Ba2AgRuO6 (Pmmn) by r2SCAN meta-GGA => mean atomic volume 14.3 A^3/atom
Rb4VTe4 (P42/nmc) by r2SCAN+rVV10 => electron DOS mass m_de 3.3 m_e, effective conduction band density of states (300 K) 1.5e+20 cm⁻³, energy distance to the next-lowest conduction band with the same spin orientation 0.00 eV, absolute energy difference between the majority- and minority-spin conduction band edges 1.00 eV, effective hole mass 9.2 m_e, valence band DOS mass 8.5 m_e
ZnNiGeO₄ (Cmcm) by r2SCAN+U => total magnetic moment per atom 0.00 μ_B/atom
Sr2YSbO6 (Fm-3m) by r2SCAN meta-GGA => electron DOS mass m_de 0.38 m_e, effective conduction band density of states (300 K) 5.9e+18 cm⁻³, E_CB2 − E_CB1 0.95 eV, effective hole mass 2.1 m_e, valence band DOS mass 6.2 m_e, effective valence band density of states (300 K) 3.8e+20 cm⁻³
Co₃In₂S₂ (R-3m) by r2SCAN meta-GGA => solar absorptance at zero transmittance 53 %, T_lum (film thickness 10 nm) 32 %, ⟨ε_2^inter⟩ (800–2500 nm) 22
BaMo(PO₄)₂ (P-3) by r2SCAN+U => depth of the other spin channel's band edge below the valence band maximum 1.29 eV, spin splitting between the conduction band edges 1.23 eV
Li3FeH7 (Cm) by r2SCAN meta-GGA => ΔH_f -0.26 eV atom⁻¹
CuV₄Te₈ (F-43m) by r2SCAN+rVV10 => distance between the nearest copper and tellurium atoms 2.54 Å, distance between the nearest vanadium and tellurium atoms 2.65 Å